An In atom (neighbours O at 2.13, 2.16, 2.21, 2.22, 2.25 and 2.29 Å; nearest metal Zn at 3.09 Å; 4.9 Å from the defect) at an O vacancy with one H 2.3 Å away (charge 0; as H on metal; the missing O was bonded to 3 In; the metals nearest to the vacant site are In at 1.9 Å, In at 2.1 Å, In at 2.2 Å, In at 2.9 Å and In at 3.3 Å) in amorphous In-Zn-O with In:Zn = 5:1 was studied in LAK on r2SCAN geometries (remark: not checked against measurements; a learned potential made the glass; it may ionize in a larger cell; the isotropic part lacks core polarization; this form is never the stable one in HSE06), where its ¹¹⁵In hyperfine tensor average (Axx + Ayy + Azz)/3 equals 77.2 MHz, its ¹¹⁵In hyperfine coupling tensor principal component (smallest in magnitude) equals 74.5 MHz, its principal value of A(¹¹⁵In) with the second-largest magnitude equals 74.9 MHz and its principal hyperfine parameter Aii of ¹¹⁵In (largest in magnitude) equals 82.2 MHz.
Within optB86b-vdW on r2SCAN geometries, dissolved Ga in cubic titanium nitride (Fm-3m) (element-rich limits at μi = μi(pure element) or where a vacancy formation energy reaches zero, other compounds neglected) (remark: not checked against measurements) is found to have a Q_int (equilibrium, Ti-rich, from the most stable site) of 8.16 eV and a Q_int (equilibrium, N-rich, from the most stable site) of 10.67 eV.